Calculated properties

With WC, we obtain for CaPdF5 in C2/c (remark: doubtful: it includes the strain energy of another functional's geometry) a formation energy of -2.37 eV per atom. Calculations on BaHSCl in P63mc with PET-OMAD-S (machine-learned potential) yield a formation energy of -1.55 eV per atom. With r2SCAN, we obtain for Lu2Si2O7 in C2/m a formation energy of -3.52 eV per atom. With r2SCAN, we obtain for Ce2Co2Si5Ge in Amm2 a formation energy of -0.63 eV per atom. Calculations on Ta2IrPtCu2Al2 in P-4m2 with r2SCAN yield a formation energy of -0.49 eV per atom. With TM, we obtain for In3GaAl2Sb6 in P-4m2 (remark: doubtful: it includes the strain energy of another functional's geometry) a formation energy of -0.03 eV per atom. With r2SCAN, we obtain for CaTaIr2Al in I-4m2 a formation energy of -0.74 eV per atom. Calculations on MgZn5O6 in P-3m1 with r2SCAN yield a formation energy of -1.77 eV per atom. With PBEsol, we obtain for HfZr3Zn2N2 in Cm a formation energy of -1.07 eV per atom. Calculations on Sn4SiGe3 in R3m with r2SCAN+rVV10+SOC (remark: doubtful: it includes the strain energy of another functional's geometry) yield a formation energy of 0.11 eV per atom. Calculations on Ta3Te in Pm-3n with HSE06 yield a formation energy of -0.05 eV per atom. Calculations on K4Cu3Ag in Pmm2 with r2SCAN+SOC yield a formation energy of 0.30 eV per atom.